crystal  system  theory  remark  magnitude of the strongest ⁷¹Ga NMR quadrupolar coupling C_Q among 31 such Ga sites [MHz]  1σ variability of the ⁷¹Ga QCC magnitude (C_Q) among 31 Ga sites [MHz]  site-averaged size of the nuclear quadrupole coupling constant C_Q of ⁷¹Ga over 23 sites with 3 O neighbors [MHz]  site-averaged size of the nuclear quadrupole coupling constant C_Q of ⁷¹Ga over 4 sites with 4 O neighbors [MHz]
amorphous mixed oxide of indium, gallium and zinc in the atomic proportions 1:4:1  metal with a share of the trapped electrons at an O vacancy holding one H (charge -1; with two electrons trapped on metals)  r2SCAN  such values missed their lab check; a learned potential made the glass; some sites may ionize in a larger cell; some sites include a lasting rearrangement of the glass; most sites are probably less stable than at charge +1  44.1  9.3  24.0  19.4